Simulation summary

## In₄B (C2/m, monoclinic)
r2SCAN results
formation enthalpy: 0.1 eV per atom

## Ni3Ti-type Pt₃Zr
the RPA on formation and cohesion (on r2SCAN's orbitals) results
remark: from hcp Zr
random-phase-approximation (RPA) formation energy: -1.11 eV per atom
measured: formation enthalpy = -552 kJ/mol, or -1.43 eV/atom (298 K)